Calculated properties

[DFT-r2SCAN] magnesium aluminate spinel: formation energy per atom = -3.3 eV/atom [measured: formation enthalpy = -2299.1 kJ/mol (298.15 K, oxide melt solution calorimetry)]
[r²SCAN+rVV10] LuCuW2O8 (No. 13): formation energy per atom = -2.5 eV/atom